First-principles data

formula & space group & case & functional & remark & result \\
\hline
VAg$_3$Te$_4$ & No. 215 & Ag-site Cd, 1 in 12 & GGA-PBEsol & - & theoretical energy separation between the highest filled and lowest empty states 0.110 eV \\
(100) W$_2$Nb$_5$ surface & No. 139 & 6.4 Å film & optPBE-vdW & doubtful: it includes the strain energy of another functional's geometry & surface energy σ 3.0 J m-2 \\
In$_2$TaTi$_3$ & No. 123 & Ta-site Hf, 1 in 4 & PET-OMAD-S (machine-learned potential) & - & ΔE$_{sub}$ 0.4 eV \\
Ti$_3$ZrC$_3$N & No. 160 & neutral Ti vacancy (site 3 of 3), 32-atom cell & r²SCAN & - & average outward displacement of the defect's nearest neighbors 0.094 Å; maximum atomic displacement in the host lattice 0.113 Å \\
(11$\bar{2}$0) CuNb$_2$CS$_2$ surface & No. 156 & 10.0 Å film & LDA & - & DOS within ~0.2 eV of E$_F$ 0.389 states/eV per atom \\
(110) WV$_3$ surface & No. 225 & 8.5 Å film & HISS & - & theoretical bandgap 0.0 eV \\
(100) Ni$_6$RhW surface & No. 139 & 3.6 Å film & r2SCAN+SOC & - & DOS within ~0.2 eV of E$_F$ 1.162 states/eV per atom; largest atomic spin magnetic moment 0.713 Bohr magnetons; largest orbital moment magnitude on any atom 0.063 Bohr magnetons \\
B33 PtHf & - & neutral Pt vacancy, 24-atom cell & LDA & - & DOS within ~0.4 eV of E$_F$ 0.596 states/eV per atom \\
Mn2RuSn & F-43m & (110) surface, 8.6 Å film & HSE & - & net spin moment 2.1 μB/atom \\
(100) Ti$_2$C surface & No. 62 & 5.0 Å film & r2SCAN+D3(BJ)-ATM & - & DOS within ~0.2 eV of E$_F$ 0.791 states/eV per atom \\
ZnCu$_6$Au$_5$ & No. 71 & - & r2SCAN+D3(BJ)-ATM & - & DOS within ~0.4 eV of E$_F$ 0.281 states/eV per atom \\
Nb2RhCo & P4/mmm & (110) surface, 4.0 Å film & HSE & - & DOS within ~0.2 eV of E$_F$ 0.972 states/eV per atom \\
Ir$_3$Si & No. 140 & Si-site Co, 1 in 8 & r²SCAN & - & ΔE$_{sub}$ 2.6 eV \\
IrLaSiP & No. 129 & - & r²SCAN & - & cell length a 4.149 Å; c-axis lattice parameter 9.307 Å \\
ScZr3Zn8 & P3m1 & neutral Zn-on-Zr antisite (next to 3 Sc, 12 Zn and 1 Zr), 36-atom cell & r2SCAN+D3(BJ) & - & DOS within ~0.4 eV of E$_F$ 0.725 states/eV per atom \\
Al3 In3 S1 Se1 Te4 & Cm & - & HSE06+D3 & - & volumetric mass density 4.513 g cm⁻³; average nearest-neighbor distance ⟨d$_{NN}$⟩ 2.601 Å; cell length a 19.02 Å; b 4.015 Å; c-axis lattice parameter 10.54 Å; lattice angle β of the conventional cell 106.8 degrees \\
Sc$_4$CSb$_2$ & No. 139 & neutral Sc vacancy (10-fold site), 35-atom cell & SCAN+rVV10 & - & DOS within ~0.4 eV of E$_F$ 0.644 states/eV per atom \\
Cd4Hg3S6Se & R3m & - & PBE0 & - & theoretical energy separation between the highest filled and lowest empty states 1.295 eV \\
Al$_6$Ni$_3$CoRu$_2$ & No. 156 & neutral Ni vacancy (site 1 of 3), 36-atom cell & HSE & - & DOS within ~0.4 eV of E$_F$ 0.304 states/eV per atom \\
Co3Pt2Ni4 & C2/m & - & GGA-PBEsol & - & aggregate compressional wave velocity V$_P$ 5.505 km s⁻¹; transverse sound velocity v$_t$ of the polycrystalline aggregate 2.921 km s⁻¹; Θ$_D$ (elastic) 429.7 K \\
Al$_6$AsP$_5$ & No. 146 & - & GGA-PBEsol & - & direction-averaged hole mass m$_h$ (harmonic mean) 0.419 m_0; median photon energy of the optical transitions 4.579 eV \\
InClBr$_2$ & No. 1 & Cl-site Se (site 2 of 2), 1 in 8 & HSE06+D3(BJ) & doubtful & theoretical widest DOS gap near the Fermi level E$_F$ 1.872 eV \\
(100) KNOF$_2$ surface & No. 62 & 10.3 Å film & r²SCAN & - & surface energy σ 0.2 J m-2 \\
(101) Fe$_3$Ta$_2$Zr surface & No. 123 & 11.6 Å film & SevenNet-l3i5 (machine-learned potential) & - & surface energy σ 2.1 J m-2 \\
Mg$_6$S$_5$Se & No. 12 & - & HSE & - & average volume per atom 18 Å3/atom \\
CoMnCrSi & No. 216 & - & PBEsol+DMFT & - & long-time d-shell moment in the paramagnet (maximum over sites) 2.336 Bohr magnetons; max. d-shell μ$_{inst}$ 2.790 Bohr magnetons \\
SrPbSe2 & P4/mmm & (110) surface, 15.4 Å film & r2SCAN+SOC & doubtful: it includes the strain energy of another functional's geometry & surface energy σ 0.2 J m-2 \\
PtAs & No. 164 & Pt-site Cu, 1 in 18 & GGA-PBEsol & - & ΔE$_{sub}$ 1.1 eV \\
CuNiSr$_2$As$_2$ & No. 187 & neutral Cu vacancy, 24-atom cell, from the pure elements & rev-vdW-DF2 & doubtful: it includes the strain energy of another functional's geometry & E$_{form}$ 0.7 eV \\
(10$\bar{1}$0) ZrY$_2$Mg$_6$ surface & No. 191 & 7.7 Å film & GGA-PBEsol & - & surface energy σ 1.0 J m-2 \\
Co$_2$RuHfB & No. 10 & Ru-site Ir, 1 in 6 & r²SCAN & - & ΔE$_{sub}$ -0.1 eV \\
Ag$_3$Yb$_5$ & No. 69 & Yb-site Y (9-fold site), 1 in 20 & GGA-PBEsol & doubtful & DOS within ~0.4 eV of E$_F$ 6.410 states/eV per atom \\